First-principles data

4H-silicon carbide, pair made of O at the C position and O at the C position, 4H polytype, charge +1, spin 1/2, on the hexagonal site of C and the hexagonal site of C, about C1 symmetry, nucleus: C with 4 Si at 1.85 to 1.90 Å, 4.93 Å from the atom with the most spin
functional: DD-PBE0 on HSE06 geometries
remark: this charge is never the stable one
isotropic ¹³C hyperfine coupling a: 19.9 MHz
axial ¹³C hyperfine coupling b (A∥ = a + 2b): 1.01 MHz
net spin on the atom (in its Voronoi cell): 0.013 electrons